| formula | symmetry | theory | result |
|---|---|---|---|
| Fe12Ge3As2 | R32 | DFT-r2SCAN | quadrupole coupling size (As) 23.1 MHz; highest NQR line (As) 11.5 MHz |
| GdNi2P2 | I4/mmm | DFT-r2SCAN | quadrupole coupling size (Ni) 5.24 MHz; highest NQR line (Ni) 2.62 MHz; field gradient Vzz (P) 6.67 ×10²¹ V/m²; field gradient's asymmetry (P) 0.00 |
| Au2CuZn2Zr | P-3m1 | DFT-r2SCAN | quadrupole coupling size (Cu) 4.95 MHz; highest NQR line (Cu) 2.47 MHz; field gradient Vzz (Zn) 4.83 ×10²¹ V/m²; field gradient's asymmetry (Zn) 0.00; quadrupole coupling size (Zn) 14.2 MHz; highest NQR line (Zn) 4.27 MHz |
| KIn2Sn2Cl7 | Imm2 | r²SCAN+rVV10 | quadrupole coupling size (In) 124 MHz; highest NQR line (In) 20.6 MHz; field gradient Vzz (Sn) -11.0 ×10²¹ V/m²; field gradient's asymmetry (Sn) 0.53 |
| In4MgPt | I4/mcm | DFT-r2SCAN | quadrupole coupling size (In) 102 MHz; highest NQR line (In) 16.4 MHz |
| Ti3ZnGa2 | P4/mmm | DFT-r2SCAN | quadrupole coupling size (Ga) 36.8 MHz; highest NQR line (Ga) 18.4 MHz |
| BaRuZn3 | Imma | DFT-r2SCAN | quadrupole coupling size (Ru) 44.8 MHz; highest NQR line (Ru) 13.4 MHz |
| InScSn2 | P4/mmm | DFT-r2SCAN | quadrupole coupling size (In) 263 MHz; highest NQR line (In) 43.8 MHz; field gradient Vzz (Sn) 11.5 ×10²¹ V/m²; field gradient's asymmetry (Sn) 0.00 |
| Co2Ga2La2N | C2/m | DFT-r2SCAN | quadrupole coupling size (Co) 24.2 MHz; highest NQR line (Co) 5.04 MHz; field gradient Vzz (Ga) 6.46 ×10²¹ V/m²; field gradient's asymmetry (Ga) 0.78; quadrupole coupling size (Ga) 26.7 MHz; highest NQR line (Ga) 14.6 MHz |
| AsCoO6Sb | P-31c | r²SCAN+U | quadrupole coupling size (Sb) 93.9 MHz; highest NQR line (Sb) 28.2 MHz; field gradient Vzz (As) 1.95 ×10²¹ V/m²; field gradient's asymmetry (As) 0.00; quadrupole coupling size (As) 14.7 MHz; highest NQR line (As) 7.34 MHz |
| Ra2GaGeN | P21/m | r²SCAN+rVV10 | quadrupole coupling size (Ge) 23.6 MHz; highest NQR line (Ge) 3.89 MHz; field gradient Vzz (N) -2.81 ×10²¹ V/m²; field gradient's asymmetry (N) 0.45; quadrupole coupling size (N) 1.39 MHz; highest NQR line (N) 1.20 MHz |
| CdCs2O4Sn | I-4 | DFT-r2SCAN | quadrupole coupling size (O) 5.71 MHz; highest NQR line (O) 1.69 MHz |
| Au2CaLaZn2 | P-3m1 | DFT-r2SCAN | quadrupole coupling size (La) 28.6 MHz; highest NQR line (La) 6.12 MHz; field gradient Vzz (Zn) 9.78 ×10²¹ V/m²; field gradient's asymmetry (Zn) 0.00; quadrupole coupling size (Zn) 28.8 MHz; highest NQR line (Zn) 8.65 MHz |
| Zr2Pd2GaSb | I-42d | DFT-r2SCAN | quadrupole coupling size (Ga) 4.01 MHz; highest NQR line (Ga) 2.01 MHz; field gradient Vzz (Sb) 2.05 ×10²¹ V/m²; field gradient's asymmetry (Sb) 0.00; quadrupole coupling size (Sb) 27.0 MHz; highest NQR line (Sb) 8.09 MHz |
| CuNi2SbO6 | P1 | r²SCAN+U | quadrupole coupling size (Sb) 41.8 MHz; highest NQR line (Sb) 11.5 MHz |
| Ti4CoSi | P4/mcc | DFT-r2SCAN | quadrupole coupling size (Co) 50.1 MHz; highest NQR line (Co) 10.7 MHz; field gradient Vzz (Si) 3.90 ×10²¹ V/m²; field gradient's asymmetry (Si) 0.00 |
| Ba2Cu5GdS6 | C2/m | DFT-r2SCAN | quadrupole coupling size (Gd) 85.9 MHz; highest NQR line (Gd) 44.4 MHz |
| LaMnO6SrW | I-4 | r²SCAN+U | quadrupole coupling size (La) 127 MHz; highest NQR line (La) 27.2 MHz; field gradient Vzz (Mn) -0.99 ×10²¹ V/m²; field gradient's asymmetry (Mn) 0.00; quadrupole coupling size (Mn) 7.89 MHz; highest NQR line (Mn) 2.37 MHz |
| CuMgRhSr | R3m | DFT-r2SCAN | quadrupole coupling size (Mg) 13.1 MHz; highest NQR line (Mg) 3.94 MHz; field gradient Vzz (Rh) 3.89 ×10²¹ V/m²; field gradient's asymmetry (Rh) 0.00; field gradient Vzz (Cu) 5.67 ×10²¹ V/m²; field gradient's asymmetry (Cu) 0.00 |
| LiCaSi2 | Pnma | DFT-r2SCAN | quadrupole coupling size (Ca) 1.76 MHz; highest NQR line (Ca) 0.340 MHz |
| InMg2Sn2Sr | P-3m1 | DFT-r2SCAN | quadrupole coupling size (Mg) 1.54 MHz; highest NQR line (Mg) 0.462 MHz; field gradient Vzz (In) 2.75 ×10²¹ V/m²; field gradient's asymmetry (In) 0.00; quadrupole coupling size (In) 51.4 MHz; highest NQR line (In) 8.56 MHz |
| double perovskite neodymium magnesium titanate | - | DFT-r2SCAN | quadrupole coupling size (Ti) 5.56 MHz; highest NQR line (Ti) 1.11 MHz |
| C12H16BN6NaS3 | P-1 | r²SCAN+rVV10 | quadrupole coupling size (B) 1.60 MHz; highest NQR line (B) 0.802 MHz |
| Sr2Ru2Ga3 | C2/m | DFT-r2SCAN | quadrupole coupling size (Ru) 117 MHz; highest NQR line (Ru) 32.9 MHz |